Calculated properties

At the DFT (PBEsol) level, TiAuZnAl (P2/m) shows a B0 of 135 GPa. According to PBEsol+SOC, the U2PN2 (10-11) surface (P-3m1) (d_slab = 8.7 Å) (remark: doubtful) has a γ_surf of 2.09 J/m^2. According to DFT (PBEsol), tellurium incorporated on the boron sublattice in hexagonal TaB2 (1/16 substitution) has a substitution energy of 10.62 eV. According to DFT (PBEsol), Rb2NaRhBr6 (P-3m1) has an average volume per atom of 32.6 Å^3/atom. According to r2SCAN+rVV10, a two-dimensional (2D) nanosheet of Nb2CSe2 (R-3m) (2 layers thick) has a cleavage energy Ecl of 0.44 J/m^2. At the DFT (PBEsol) level, the In3Sn (111) surface (Pm-3m) (d_slab = 8.1 Å) (remark: doubtful) shows a vacuum work function of 3.96 eV. At the r2SCAN meta-GGA level, a neutral vacancy on the palladium sublattice in Y2Pd2Ga3 (C2/m) (28-site supercell) shows an average outward breathing displacement of the defect's nearest neighbours of -0.025 angstrom and a maximum displacement of a host atom from its unrelaxed position of 0.202 angstrom. At the mBEEF level, Ca4MgTeS4 (Immm) (remark: doubtful: the cell and its end members may not have kept one structure) shows a mixing energy relative to Ca4MgS5 and Ca4MgTe5 in the Immm structure of 48.50 meV/atom. According to GAM, the Ca3PdCu (010) surface (P21/m) (d_slab = 8.3 Å) has a vacuum work function of 2.91 eV. According to r2SCAN meta-GGA, the neutral carbon self-interstitial in LaAl2C2 (P-3m1) (30-site supercell) has a density of states within about 0.4 eV of the Fermi energy of 0.192 states/eV per atom. At the r2SCAN meta-GGA level, the (110) surface of V2Pt3Zn (P4/mmm) (7.7 Å film) shows a vacuum work function of 4.83 eV. According to r2SCAN meta-GGA, BaMgAg (Pnma) has a density of states within about 0.4 eV of the Fermi energy of 0.672 states/eV per atom.